First-principles data

Ni (001) on top of rhombohedral perovskite-structured LaAlO3 (10−10) by r²SCAN+rVV10 with HSE06 band edges => Schottky barrier height for electrons 2.08 eV
Tl (0001)/single-layer GaSe contact by r²SCAN+rVV10 with HSE06 band edges (remark: this method failed a lab check: a barrier's change between two contacts, against spectra) => Schottky barrier height for electrons 0.447 eV, Schottky barrier height for holes 2.54 eV
P63/mmc Co(10-11) on P31c Si3N4(10-10) by r²SCAN+rVV10 with HSE06 band edges (remark: this method failed a lab check: a barrier's change between two metals on one substrate) => Schottky barrier height for electrons 4.19 eV, Schottky barrier height for holes 1.95 eV
P63/mmc Ti3Al(10-10) on Fm-3m CaO(100) by r²SCAN+rVV10 with HSE06 band edges (remark: this method failed a lab check: a barrier's change between two metals on one substrate) => Schottky barrier height for electrons 1.08 eV, Schottky barrier height for holes 4.23 eV
WC-type ZrTe (10-10) on top of cubic ZnS (110), lattice match 2 by r²SCAN+rVV10 with HSE06 band edges (remark: this method failed a lab check: a barrier's change between two metals on one substrate) => Schottky barrier height for electrons 1.62 eV, Schottky barrier height for holes 1.78 eV
Im-3m Fe(110) on P3121 GeO2(01-11), fit 2 by r²SCAN+rVV10 with HSE06 band edges (remark: this method failed a lab check: a barrier's change between two metals on one substrate) => Schottky barrier height for electrons 1.95 eV, Schottky barrier height for holes 3.48 eV
a-Al2Si2O7 gate dielectric on GaN by r²SCAN with hybrid band edges (remark: a learned potential made the glass; this method failed a lab check: barrier for electrons) => conduction-band offset (insulator minus the semiconductor) 3.72 eV
Fm-3m Pt(100) on Pmc21 AlGaN2(010) [wurtzite (10-10)] by r²SCAN+rVV10 with HSE06 band edges (remark: this method failed a lab check: a barrier's change between two metals on one substrate) => Schottky barrier height for electrons 2.65 eV, Schottky barrier height for holes 1.74 eV
B2 TbMg (110) on top of tetragonal ZrO2 (101), lattice match 3 by r²SCAN+rVV10 with HSE06 band edges (remark: this method failed a lab check: a barrier's change between two metals on one substrate; 4f levels left out) => Schottky barrier height for electrons 0.897 eV, Schottky barrier height for holes 4.80 eV
cubic TiW (100) [bcc (100)] on top of rock-salt MgO (100) by r²SCAN+rVV10 with HSE06 band edges (remark: this method failed a lab check: a barrier's change between two metals on one substrate) => Schottky barrier height for electrons 1.94 eV, Schottky barrier height for holes 4.75 eV
hexagonal Zn (0001) on top of rock-salt MgO (100) by r²SCAN+rVV10 with HSE06 band edges (remark: this method failed a lab check: a barrier's change between two metals on one substrate) => Schottky barrier height for electrons 3.46 eV, Schottky barrier height for holes 3.23 eV
fcc Ag (111) on top of tetragonal HfO2 (001) by r²SCAN+rVV10 with HSE06 band edges (remark: this method failed a lab check: a barrier's change between two metals on one substrate) => Schottky barrier height for electrons 1.64 eV, Schottky barrier height for holes 4.67 eV
InGaAs2 (110) with an Al overlayer by r²SCAN with HSE06 band edges (remark: this method failed a lab check: a barrier's change between two contacts on one III–V crystal; this method failed a lab check: a barrier's change between two nitrides or other such compounds on Si or Ge) => Schottky barrier height for electrons -0.0904 eV, Schottky barrier height for holes 0.609 eV
L21 Co2FeAl (100) on top of cubic NaBr (100) by r²SCAN+rVV10 with HSE06 band edges (remark: this method failed a lab check: a barrier's change between two metals on one substrate) => Schottky barrier height for electrons 1.15 eV, Schottky barrier height for holes 4.19 eV
fcc Al (111) on top of wurtzite-derived Mg2PN3 (100), lattice match 2 by r²SCAN+rVV10 with HSE06 band edges (remark: this method failed a lab check: a barrier's change between two metals on one substrate) => Schottky barrier height for electrons 1.99 eV, Schottky barrier height for holes 3.16 eV
fluorite-type NiSi2 (110) on top of cubic NaCl (100) by r²SCAN+rVV10 with HSE06 band edges (remark: this method failed a lab check: a barrier's change between two metals on one substrate) => Schottky barrier height for electrons 3.37 eV, Schottky barrier height for holes 3.31 eV